Computed values

crystal	symmetry	case	lab value	functional	remark	magnetic moment [μ_B/atom]
monoclinic terbium yttrium ruthenium oxide (Tb3Y2Ru2O12)	C2/m	-	-	HISS	-	1.11
Mn2PtNi9	Cmmm	-	-	r2SCAN	-	1.19
A15 V3Al	-	-	-	optB88-vdW	-	0.21
U2Co3Si	P63/mmc	(10-10) surface, 13.1 Å film	-	LDA	-	0.12
hexagonal iron cobalt silicide (FeCoSi)	P-62m	(10-10) slab, t_film = 20.3 Å	-	HSE06	-	1.23
tetragonal intermetallic RuCo4Ni2	I4mm	(100) slab, t_film = 6.3 Å	-	BEEF-vdW	doubtful: the cells may differ in a second way, such as a distortion that only some of them made, so their differences needn't come from the stated change	1.24
intermetallic BaSr	-	film, in (001) orientation,, approx. thickness 10 Å, Eu instead of the outermost Sr	-	PBEsol	-	1.84
orthorhombic intermetallic Mn3FeCo4	Pmm2	-	-	rev-vdW-DF2	doubtful	0.19
NbMnRuIr	F-43m	(110) surface, 4.4 Å film	-	TM	-	0.95
tetragonal lanthanum chromium nitride (La3Cr2N6)	I4/mmm	-	-	r2SCAN	doubtful	0.25
rhombohedral intermetallic CoPt3Ni3	R3m	(11-20) slab, t_film = 5.3 Å	-	PBEsol	-	0.74
tetragonal intermetallic FePd2Au	P4/mmm	-	-	HSE12s	-	0.95
monoclinic palladium vanadium telluride (PdV2Te6)	C2/m	two-dimensional (2D) nanosheet, 1 monolayer	-	LDA	-	0.23
hexagonal HCoOCl	P6_3mc	-	-	HISS	-	0.75
trigonal intermetallic FeCo3Pd2	P-3m1	-	-	HSE06	-	1.61
tetragonal intermetallic Ti5Mn4Co	P4/mmm	(110) slab, t_film = 8.3 Å	-	r²SCAN+rVV10	doubtful	0.67
tetragonal praseodymium cobalt boride (PrCo2B2)	I4/mmm	-	saturation moment per atom = 0.334 μB	HISS	-	0.37
tetragonal Mn2CrCGe	I4/mcm	-	-	HSE06	-	1.54
monoclinic silver copper fluoride (Ag2Cu3F8)	C2/m	(110) slab, t_film = 5.1 Å	-	PBEsol	-	0.23
cubic BaPbUCoO6	F-43m	-	-	r2SCAN	-	0.30
rhombohedral niobium vanadium telluride (NbV3Te8)	R-3m	two-dimensional (2D) nanosheet, 1 monolayer	-	BEEF-vdW	-	0.28
WHfTiS6	P312	-	-	OFR2	-	0.20
tetragonal Mn2Zr2CGe2	I4/mmm	(100) slab, t_film = 5.7 Å	-	HSE03	-	1.15
ZrTaCo3Ni	R3m	-	-	WC	doubtful: the smearing may have much effect on the result	0.00
MnPd2Al4	C2/m	-	-	r2SCAN	-	0.51
Co3PtNi2	I41/amd	(001) surface, 5.3 Å film	-	r2SCAN	doubtful	1.37
intermetallic FePd2Cu	-	film, in (100) orientation,, thickness ≈ 8 Å, indexed as {110} in the underlying tetragonal cell, Zn substituted for the outermost Cu	-	PBEsol	-	0.92
tetragonal intermetallic CoNi4	I4/m	(001) slab, t_film = 6.9 Å	-	LDA	-	0.89
Mn2Fe3Pt2Ni3	P4mm	-	-	HSE06	not the ground state	2.14
monoclinic potassium manganese fluoride (KMnF4)	P2_1/c	(010) slab, t_film = 3.8 Å	-	r2SCAN	-	0.67
Cr2O3	Immm	(010) surface, 7.7 Å film	-	SOGGA	not the ground state	1.20
tetragonal lanthanum chromium phosphide (LaCr2P2)	I4/mmm	(101) slab, t_film = 3.6 Å	-	rMS-RPBEl	-	0.26